Task: estimate the GFN1-xTB (tight binding) result for GeSi4C5 (I-4) (remark: doubtful).
Answer: electron effective mass 0.41 electron masses

Task: estimate the PBE+D3(BJ) result for Ga4Te3Se (P3m1) (remark: doubtful: the gap is so narrow that the bands may be inverted).
Answer: electron effective mass 0.26 electron masses

Task: estimate the DFT-PBEsol result for MgTa2O6 (P42/mnm) (at 16 GPa).
Answer: electron effective mass 1.31 electron masses

Q: What does GFN1-xTB (tight binding) give for B2NP (P-6m2) (at 4 GPa) (remark: doubtful: it relaxed to a cell whose proportions differ from the given one's by over 8%)?
A: The electron effective mass is 0.65 electron masses.

Task: estimate the DFT-PBE result for anatase-type ZrO2.
Answer: electron effective mass 0.62 electron masses

Task: estimate the DFT-r2SCAN result for Ga3InAlN5 (Cm).
Answer: electron effective mass 0.31 electron masses

Q: What does LDA (VWN) give for AlN (P63/mmc)?
A: The electron effective mass is 0.30 electron masses.

Q: What does DFT-r2SCAN give for Ta2O5 (Cm) (+3% shear strain between [010] and [001])?
A: The electron effective mass is 2.41 electron masses.

Q: What does DFT-PBE give for GaAl2As2P (Cm) (remark: doubtful)?
A: The electron effective mass is 0.35 electron masses.

Task: estimate the DFT (LDA) result for Cd6SeSTe4 (P3) (+1.2% uniaxial strain along [1-100]) (remark: doubtful: the gap is so narrow that the bands may be inverted).
Answer: electron effective mass 0.05 electron masses

Q: What does DFT-PBE give for rhombohedral BaTiO3 (R3m)?
A: The electron effective mass is 1.04 electron masses.
In experiments on BaTiO3 (phase not stated), the electron mass is 10 m_e (smallest effective mass, slightly oxygen-deficient).

Task: estimate the rev-vdW-DF2 result for SnGe3S2Se2 (Pm) (+1.2% uniaxial strain along [010]).
Answer: electron effective mass 0.23 electron masses

Q: What does DFT-PBE give for LaLuAl2O6 (R32)?
A: The electron effective mass is 1.81 electron masses.

Q: What does DFT (LDA) give for AlOCl (Pmmn)?
A: The electron effective mass is 0.38 electron masses.

Q: What does DFT-r2SCAN give for YGa2AlO6 (Cm)?
A: The electron effective mass is 0.35 electron masses.

Task: estimate the r2SCAN+D4 result for SrZnO2 (Pnma).
Answer: electron effective mass 0.34 electron masses

Task: estimate the GLLB-SC result for Al2InGaO6 (R3) (+1.6% uniaxial strain along [11-20]).
Answer: electron effective mass 0.36 electron masses

Task: estimate the GLLB-SC result for SiWO5 (Pm) (+1% biaxial strain in the (001) plane) (remark: doubtful).
Answer: electron effective mass 1.62 electron masses

Q: What does DFT-PBE give for LiZn3SbO6 (R-3c)?
A: The electron effective mass is 0.20 electron masses.

Q: What does r2SCAN+D3(BJ)-ATM give for AsPO5 (Cc)?
A: The electron effective mass is 0.67 electron masses.

Task: estimate the DFT-PBEsol result for high quartz (SiO2) (+1.5% biaxial strain in the (10-10) plane).
Answer: electron effective mass 0.52 electron masses
Experimentally, SiO2 (amorphous) has an electron mass of 0.5 m_e (film, tunnelling effective mass, thermally grown thin oxide, Fowler-Nordheim tunnelling).

Task: estimate the DFT-PBE result for GeSi7 (P-4m2) (-1% biaxial strain in the (001) plane).
Answer: electron effective mass 0.38 electron masses

Q: What does DFT-PBEsol give for TaVO5 (Pnma) (-2.4% biaxial strain in the (001) plane)?
A: The electron effective mass is 0.71 electron masses.

Task: estimate the DFT-PBEsol result for Sc5InAlN7 (Cm) (remark: doubtful).
Answer: electron effective mass 0.41 electron masses

Task: estimate the DFT-PBEsol result for Cd6Se5Te (Cm) (-0.8% biaxial strain in the (100) plane).
Answer: electron effective mass 0.07 electron masses

Task: estimate the DFT-PBE result for a free-standing 2D crystal of ZrSe2.
Answer: electron effective mass 0.37 electron masses

Task: estimate the DFT-PBEsol result for Ga5AlP6 (Cm) (-1% biaxial strain in the (001) plane) (remark: doubtful).
Answer: electron effective mass 0.37 electron masses

Q: What does mBJ give for rutile-type VF2 (-1% biaxial strain in the (001) plane)?
A: The electron effective mass is 1.79 electron masses.

Q: What does PBEsol+U give for HfZr2TiS8 (P-4m2)?
A: The electron effective mass is 0.56 electron masses.

Task: estimate the SCAN result for BaPbSi2O6 (Amm2).
Answer: electron effective mass 0.50 electron masses

Task: estimate the r2SCAN+D3(BJ) result for AlB6N7 (Fmm2) (at 1 GPa).
Answer: electron effective mass 0.50 electron masses

Task: estimate the DFT-PBEsol result for I2O5 (P21/c).
Answer: electron effective mass 0.77 electron masses